First-principles data

monoclinic C₉Sc₄V₆ [Pm], spin-paired calculation
functional: DFT-r2SCAN
atomic volume: 11 Å³ per atom

pyrite-type P₂Pt
functional: DFT-r2SCAN
net spin moment: 0.0 Bohr magnetons per atom

monoclinic AlAu₆Se₂ [C2]
functional: DFT-r2SCAN
mass per unit volume: 11.92 g/cm³
decomposition energy (negative if stable): 164 meV per atom
E_coh per atom: 3.38 eV/atom
DOS at the Fermi level: 0.09 per eV per atom

ZrFe4P2 [P42/mnm], (221) surface
functional: DFT-r2SCAN
surface energy σ: 1.8 J m-2